Calculated properties

- clean Ir(111) surface, Cl atom (bonded to 3 Ir of the surface) of adsorbed atomic Cl, adsorption density 0.98 nm⁻²: r²SCAN ΔSCF on r²SCAN+rVV10 geometries (remark: not checked against measurements) core-level Cl 2p3/2 binding-energy shift (relative to Cl bonded to H in gaseous HCl, after adding the adsorbate-free surface's work function) -3.00 eV, initial-state part of the Cl 2p3/2 shift (relative to Cl bonded to H in gaseous HCl, after adding the adsorbate-free surface's work function) 1.81 eV, final-state (screening) part of the Cl 2p3/2 shift (relative to Cl bonded to H in gaseous HCl, after adding the adsorbate-free surface's work function) -4.81 eV
- hydroxylated monoclinic HfO2 (-111) facet with 2.3 terminal OH and 2.3 μ-OH groups per nm², Cl atom (in ClSi; bonded to Si, and to Hf of the surface) of reacted SiCl2 (split into ClSi (on Hf and O) and Cl (on Hf)), adsorption density 0.76 nm⁻²: r²SCAN ΔSCF on r²SCAN+rVV10 geometries (remark: not checked against measurements; other products may be lower) core-level Cl 2p3/2 binding-energy shift (relative to Cl bonded to Si in gaseous SiCl2) -1.85 eV, initial-state part of the Cl 2p3/2 shift (relative to Cl bonded to Si in gaseous SiCl2) -0.42 eV, final-state (screening) part of the Cl 2p3/2 shift (relative to Cl bonded to Si in gaseous SiCl2) -1.43 eV